Calculated properties

## Ca₂CeWO₆ (calcium cerium tungsten oxide) (R-3, #148)
r2SCAN+U results
dNN(W–O): 1.98 Å
dNN(Ca–O): 2.32 Å
dNN(Ce–O): 2.37 Å

## intermetallic VRh₆Ir (P4/mmm, #123)
r2SCAN results
11 component of the elastic stiffness tensor in Voigt notation: 534 GPa
12 component of the elastic stiffness tensor in Voigt notation: 132 GPa
13 component of the elastic stiffness tensor in Voigt notation: 211 GPa
33 component of the elastic stiffness tensor in Voigt notation: 451 GPa
44 component of the elastic stiffness tensor in Voigt notation: 197 GPa
66 component of the elastic stiffness tensor in Voigt notation: 124 GPa

## intermetallic Ca₄RhPd₂ (R-3m, #166)
r2SCAN results
average Bader volume of Ca: 15.2 Å3
average Bader volume of Rh: 29.4 Å3
average Bader volume of Pd: 39.5 Å3

## intermetallic Y₃Pt₂Al₉ (Immm, #71)
r2SCAN results
remark: metallic, and in good metals electrons carry most of the heat
K/μ: 1.39
compressional wave velocity: 5.70 km s⁻¹
shear sound velocity: 3.46 km s⁻¹
mean sound speed: 3.82 km s⁻¹
Debye temp.: 429 K
minimum phonon thermal conductivity: 1.0 W m-1 K-1

## Li5GaO4 (Pmmn)
r2SCAN results
electron density-of-states effective mass: 0.54 m_e
300 K effective density of conduction-band states NC: 1e+19 per cm³
ΔE to next CB: 1.49 eV
effective hole mass: 2.2 m_e
density of states effective mass of holes: 3.2 m_e
hole effective density of states (Nv) at 300 K: 1.4e+20 per cm³

## AgHg₂GaF₈ (silver mercury gallium fluoride) (C2/m, #12)
r2SCAN results
VB1–VB2 splitting: 0.69 eV

## Sc₄PS₂ (Cmcm, #63)
r2SCAN results
44 component of the elastic stiffness tensor in Voigt notation: 30.7 GPa
55 component of the elastic stiffness tensor in Voigt notation: 52.8 GPa
66 component of the elastic stiffness tensor in Voigt notation: 84.6 GPa

## As₅Te₇At (Cm, #8)
r2SCAN+rVV10 results
mean Bader charge on arsenic atoms: 0.17 e
mean Bader charge on tellurium atoms: -0.10 e
mean Bader charge on astatine atoms: -0.15 e

## intermetallic CoRh₆Ga₅ (Immm, #71)
r2SCAN results
unscreened plasma frequency: 3.70 eV
Fermi-surface rms average of vF: 6.19 ×10⁵ m/s
interconnect figure of merit ρλ: 24.8 ×10⁻¹⁶ Ω m²
minimum plasma energy ħω_p: 3.55 eV
maximum plasma energy ħω_p: 3.96 eV
resistivity × MFP along the best axis: 21.7 ×10⁻¹⁶ Ω m²

## intermetallic CaCu₄In (F-43m, #216)
r2SCAN results
spectral reflectance R(λ) at 450 nm: 63 %
spectral reflectance R(λ) at 550 nm: 64 %
spectral reflectance R(λ) at 633 nm: 66 %
spectral reflectance R(λ) at 650 nm: 66 %

## Ca3ZnIn12 (P4/mmm)
r2SCAN results
ΔHf: -0.3 eV per atom

## ordered Mg₀.₅Zn₀.₅S (I-42d, #122)
r2SCAN results
electron density-of-states effective mass: 0.25 m_e
300 K effective density of conduction-band states NC: 3.1e+18 per cm³
ΔE to next CB: 0.51 eV
effective hole mass: 1.1 m_e
density of states effective mass of holes: 3.0 m_e
hole effective density of states (Nv) at 300 K: 1.3e+20 per cm³

## K₃Np₃SnS₈ (potassium neptunium tin sulfide) (R-3m, #166)
r2SCAN+rVV10 results
Np 6d PDOS at EF (states/eV/Np atom): 0.14
Np 5f PDOS at EF (states/eV/Np atom): 0.88
Sn 5s PDOS at EF (states/eV/Sn atom): 0.35
Sn 5p PDOS at EF (states/eV/Sn atom): 0.015
S 3p PDOS at EF (states/eV/S atom): 0.16

## BaOsTeO₆ (P312, #149)
r2SCAN results
calculated E_gap: 0.2 eV

## intermetallic SrNiCu₂ (R-3m, #166)
r2SCAN results
ratio of absorption cross-section to particle volume for a small sphere suspended in water at wavelengths of 400 to 700 nm: 20 μm²/μm³
ratio of absorption cross-section to particle volume for a small sphere suspended in water at wavelengths of 700 to 1350 nm: 7.1 μm²/μm³

## Li₄In₃RhO₈ (lithium indium rhodium oxide) (R-3m, #166)
r2SCAN results
electron density-of-states effective mass: 2.7 m_e
300 K effective density of conduction-band states NC: 1.1e+20 per cm³
ΔE to next CB: 0.71 eV
effective hole mass: 11 m_e
density of states effective mass of holes: 18 m_e
hole effective density of states (Nv) at 300 K: 1.8e+21 per cm³